Computed values

Y2NiIr (space group Amm2) by r2SCAN => free-carrier plasma frequency 3.87 eV, Fermi-surface rms average of vF 4.55 ×10⁵ m/s, resistivity–mean free path product (ρλ) 15.7 ×10⁻¹⁶ Ω m², smallest intraband plasma frequency 3.05 eV, ħω_p (max) 4.45 eV, ρλ product along the best axis 12.3 ×10⁻¹⁶ Ω m²
NaBa4Mn2O9 (space group P321, #150) by HSE06 => size of the largest magnetic moment inside any manganese atomic sphere 2.57 μB, size of the largest magnetic moment inside any oxygen atomic sphere 0.13 μB